DFT results

* Ga₅N₂PSbAs [No. 8]: SevenNet-l3i5 (machine-learned potential) Hill-averaged shear modulus GH 21.37 GPa, E_VRH 57.70 GPa, Γ-point frequency of the computational cell's topmost phonon branch 346.9 cm^-1, mixing enthalpy with respect to Cm Ga₅N₂PAs₂ and Cm Ga₅N₂PSb₂ 6.496 meV/atom
* ordered Hg₀.₅Zn₀.₅Se₀.₅Te₀.₅ [No. 156]: GGA-PBE Hill-averaged shear modulus GH 16.96 GPa, E_VRH 44.89 GPa, c11 64.82 GPa, c12 33.01 GPa, c13 25.90 GPa, c33 82.83 GPa
* Mg3ZnS3Te [Amm2]: MACE-MPA-0 (machine-learned potential) Hill-averaged shear modulus GH 15.50 GPa, E_VRH 42.09 GPa, Γ-point frequency of the computational cell's topmost phonon branch 309.0 cm^-1, mixing enthalpy with respect to Amm2 Zn₄S₃Te and Amm2 Mg₄S₃Te -27.09 meV/atom, νH 0.358, longitudinal acoustic velocity (polycrystalline average) 4.822 km/s
* MoAsP [No. 8]: PET-MAD-S 1.6 (machine-learned potential) Hill-averaged shear modulus GH 93.44 GPa, E_VRH 228.1 GPa, Γ-point frequency of the computational cell's topmost phonon branch 358.2 cm^-1, mixing enthalpy with respect to C2/m MoP₂ and C2/m MoAs₂ 24.77 meV/atom, νH 0.220, longitudinal acoustic velocity (polycrystalline average) 6.105 km/s
* HgCd₃RbAs₃ [No. 25]: MACE-MPA-0 (machine-learned potential) Hill-averaged shear modulus GH 8.32 GPa, E_VRH 22.14 GPa, Γ-point frequency of the computational cell's topmost phonon branch 161.5 cm^-1, νH 0.330, longitudinal acoustic velocity (polycrystalline average) 2.295 km/s, S-wave velocity of the polycrystalline material 1.156 km/s
* PbSi₂N₄ [No. 6]: PET-MAD-S 1.6 (machine-learned potential) Hill-averaged shear modulus GH 72.06 GPa, E_VRH 186.6 GPa, Γ-point frequency of the computational cell's topmost phonon branch 1008 cm^-1
* SnZnHgSe₃S [No. 1]: PET-OMAD-S (machine-learned potential) Hill-averaged shear modulus GH 17.19 GPa, E_VRH 43.17 GPa, Γ-point frequency of the computational cell's topmost phonon branch 317.4 cm^-1, mixing enthalpy with respect to I-4 HgZnSnS₄ and I-4 HgZnSnSe₄ 1.252 meV/atom, νH 0.256, longitudinal acoustic velocity (polycrystalline average) 2.965 km/s
* NiIrCoRuSi₈ [No. 10]: PET-OMat-S (machine-learned potential) Hill-averaged shear modulus GH 42.22 GPa, E_VRH 116.4 GPa, Γ-point frequency of the computational cell's topmost phonon branch 361.5 cm^-1
* ordered Al₀.₇₅Ga₀.₂₅As [No. 215]: PW91 Hill-averaged shear modulus GH 40.18 GPa, E_VRH 100.4 GPa, mixing enthalpy with respect to F-43m GaAs and F-43m AlAs 2.069 meV/atom, νH 0.250, hardness (Vickers, empirical estimate) 6.067 GPa, longitudinal acoustic velocity (polycrystalline average) 5.515 km/s
* TlCsIBr₂ [No. 123]: MACE-MPA-0 (machine-learned potential) Hill-averaged shear modulus GH 5.48 GPa, E_VRH 14.79 GPa, Γ-point frequency of the computational cell's topmost phonon branch 105.0 cm^-1, νH 0.349, longitudinal acoustic velocity (polycrystalline average) 2.244 km/s, S-wave velocity of the polycrystalline material 1.081 km/s
* Mg3AlBS6 [Pmn21]: PET-MAD-S 1.6 (machine-learned potential) Hill-averaged shear modulus GH 26.02 GPa, E_VRH 67.08 GPa, Γ-point frequency of the computational cell's topmost phonon branch 817.8 cm^-1, mixing enthalpy with respect to Pnnm Mg₃B₂S₆ and Pnnm Mg₃Al₂S₆ 6.581 meV/atom, νH 0.289, longitudinal acoustic velocity (polycrystalline average) 6.119 km/s
* Ni₃Co₃Fe₂ [No. 99]: SevenNet-0 (machine-learned potential) Hill-averaged shear modulus GH 44.06 GPa, E_VRH 120.6 GPa, c11 185.3 GPa, c12 142.2 GPa, c13 137.3 GPa, c33 174.7 GPa